{"compound": "monoclinic In₂SeS", "space_group": "C2/c", "method": "r2SCAN+rVV10", "density [g/cm³]": 5.88, "cohesive energy [eV/atom]": 3.42}
{"compound": "monoclinic Nb₂BeGe (niobium beryllium germanide)", "space_group": "P2₁/m", "method": "DFT-r2SCAN", "net magnetic moment [μB/atom]": 0.00}
{"compound": "hexagonal PbNbSe₂ (lead niobium selenide)", "space_group": "P6₃/mmc", "method": "phonons alone in PBEsol, at 300 K", "mean free path of electrons at 300 K [nm]": 8.3}
{"compound": "Na4SnS4", "space_group": "P-421c", "method": "DFT-HSE06", "calculated least direct gap [eV]": 3.21, "calculated band gap with spin-orbit coupling [eV]": 3.21, "observed": "Na4SnS4 (tetragonal, second modification): band gap = 3.25 eV"}
{"compound": "Li2TlLuO4", "space_group": "Pmc21", "method": "DFT-r2SCAN", "net magnetic moment [μB/atom]": 0.00}
{"compound": "orthorhombic SiSe₂", "method": "r2SCAN+rVV10", "hole mass in the heaviest direction [mₑ]": 3.41, "holes' distance to the next band at their edge [eV]": 0.84, "electrons' least distance to the next band, among the states near their edge [eV]": 1.47, "holes' least distance to the next band, among the states near their edge [eV]": 0.69}
{"compound": "double perovskite K₂LiScF₆", "method": "DFT-r2SCAN", "electronic permittivity": 2.15, "lowest optical vibration at Γ [cm⁻¹]": 62, "highest vibration at Γ, with the longitudinal shift [cm⁻¹]": 576, "mean frequency of the polar vibrations [cm⁻¹]": 164}
{"compound": "CaLaInBr6", "space_group": "P-6", "method": "DFT-HSE06", "calculated band gap [eV]": 3.26}
{"compound": "tetragonal MoC (molybdenum carbide)", "space_group": "I4₁md", "method": "DFT-r2SCAN", "net magnetic moment [μB/atom]": 0.00}
{"compound": "tetragonal Ba-Mg-Bi compound BaMgBi₂", "space_group": "I4/mmm", "method": "r2SCAN+rVV10", "net magnetic moment [μB/atom]": 0.00}
{"compound": "NaSnSb", "space_group": "P63mc", "method": "r2SCAN+rVV10", "volume [Å³/atom]": 32.4}
{"compound": "orthorhombic SrNiZnSi (strontium nickel zinc silicide)", "space_group": "Cmcm", "method": "DFT-r2SCAN", "share of sunlight that a flat surface absorbs [%]": 36, "plasmonic quality −ε1/ε2 at 633 nm": 0.55, "reflectance at 633 nm [%]": 60, "transmittance of daylight through a film 10 nm thick [%]": 44, "contrast of the reflectance between polarisations at 633 nm [points]": 18, "mean ε2 of the transitions between bands from 800 to 2500 nm": 25.4}